{"compound": "CdPb3SnTe5", "space_group": "No. 160", "system": "R3m ordered phase, 21% dissimilar pairs", "method": "PET-MAD-S 1.6 (machine-learned potential)", "total energy minus that of the R3m configuration in which 29% of pairs are unlike [meV per atom]": 0.948}